Compound  Space group  Case  Functional  Remark  Result
ordered Sr0.8Ca0.2O  I4/m, #87  -  DFT-HSE06  -  harmonic average of the effective mass of holes over crystal directions 0.867 m_0; G_VRH 62.02 GPa; Young's modulus (Voigt–Reuss–Hill average) 153.0 GPa; elastic stiffness constant C11 180.6 GPa; elastic stiffness constant C12 54.62 GPa; elastic stiffness constant C13 52.66 GPa
AlCl5H2  P1, #1  -  HSE06+D3(BJ)  -  volume per atom 23.4 Å³/atom
In3P2Bi  I-4m2  -  TM  -  formation energy from the elements 0.00 eV per atom
Hg3Se2Te3Zn2  R3m, #160  -  DFT-HSE06  -  formation energy from the elements -0.43 eV per atom
GePtSn  F-43m, #216  -  PET-OMat-S (machine-learned potential)  -  formation energy from the elements -0.37 eV per atom
BaPdZn3  I4mm  -  r2SCAN+SOC  -  volume per atom 21.4 Å³/atom
AgNiTi4  P4/mmm, #123  -  r2SCAN+rVV10  -  volume per atom 15.6 Å³/atom
Mg2CdZnTe4  P-4m2  -  LDA+U  without LO-TO splitting  highest Γ-point phonon frequency 293 cm^-1
In2Ga2N3Sb  Pm  -  DFT-HSE06  -  volume per atom 17.0 Å³/atom
In2MnZnF6  Fm-3m  -2% biaxial strain in the (110) plane  DFT-HSE06  -  D_calc 5.262 g/cm^3; nearest-neighbor distance averaged over all atoms 2.226 Å; shortest In–neighbor distance in the first coordination shell 2.900 Å; d_max from In to its first coordination shell 3.042 Å; strain perpendicular to the (110) plane 2.179 %
BaLaCuO4  I4mm  -  DFT-r2SCAN  -  min. optical phonon freq. at Γ (imag. as negative) 99.22 cm^-1
Zn2GeO4 (zinc germanate)  I-42m, #121  -  RPA@r2SCAN  -  formation energy from the elements -1.79 eV per atom
B2CoIr2Sc  Cccm, #66  -2% biaxial strain in the (010) plane  PET-OMat-S (machine-learned potential)  -  E_strained − E_unstrained 14.08 meV atom⁻¹; avg. in-plane stress (+ = tension) -9.279 GPa
ScGaAl2N4  P2/m  on the lattice of ScInAl2N4  DFT-HSE06  -  calculated minimum direct band gap 2.944 eV
AsB2In2Sb3  P-4m2, #115  -  DFT-r2SCAN  -  formation energy from the elements 0.20 eV per atom
As2Ga7N3Sb2  P1, #1  -  DFT-r2SCAN  -  formation energy from the elements -0.17 eV per atom
Al4ScTi  F-43m, #216  on the lattice of ScHfAl4  DFT-HSE06  -  density of states within about 0.2 eV of the Fermi energy 0.379 states/eV per atom
Ag2SbTe  P-6m2, #187  -  DFT-PBEsol  -  min. optical phonon freq. at Γ (imag. as negative) 76.60 cm^-1; phonon-induced electrical resistivity parallel to the basal plane at 300 K 20.39 uOhm cm; c-axis electron-phonon resistivity at 300 K 17.18 uOhm cm; λ_e-ph 0.717; electron mean free path (EMFP) at 300 K 5.880 nm
Pb4S2SeTe  Cm  -  DFT-PBEsol  without LO-TO splitting  highest Γ-point phonon frequency 195 cm^-1
In2P2S2SeTe5  P1, #1  +1% uniaxial strain along [010]  DFT-r2SCAN  -  volume per atom 32.9 Å³/atom
Zn2Si2SbAs3  C2  -  B1WC  doubtful: it includes the strain energy of another functional's geometry  enthalpy of mixing ΔH_mix from the I-42d end members ZnSiAs2 and ZnSiSb2 19.02 meV atom⁻¹
Cs4H4SSe2Te  Cm, #8  -  optPBE-vdW  -  volume per atom 34.8 Å³/atom
BrCs3I2  P-3m1, #164  -  DFT-HSE06  -  calculated minimum direct band gap 4.862 eV
ordered Mg0.2Hg0.8O  I4/m, #87  -  DFT-PBEsol  -  density of states within about 0.2 eV of the Fermi energy 0.314 states/eV per atom; elastic stiffness constant C11 108.1 GPa; elastic stiffness constant C12 86.18 GPa; elastic stiffness constant C13 116.0 GPa; elastic stiffness constant C33 175.7 GPa; elastic stiffness constant C44 30.80 GPa